First-principles data

crystal & symmetry & system & theory & work function φ [eV] \\
\hline
MgPdIn$_3$ & #14 & (1 0 $\bar{1}$) facet & r2SCAN+rVV10 & 4.03 \\
ZrTa$_3$N$_6$ & #11 & (2 0 $\bar{1}$) facet & DFT-r2SCAN & 3.99 \\